Task: estimate the vdW-DF3-opt1 result for a magnesium dopant on a titanium site in dititanium carbide in I41/amd, #141 (sublattice concentration 1/16).
Answer: electronic DOS in a window of about ±0.4 eV centered on the Fermi energy 0.614 states/eV per atom

Task: estimate the r2SCAN result for neutral interstitial nitrogen in ordered Sr0.75Ca0.25Al2 in P3m1, #156 (supercell of 36 atoms).
Answer: electronic DOS in a window of about ±0.4 eV centered on the Fermi energy 0.432 states/eV per atom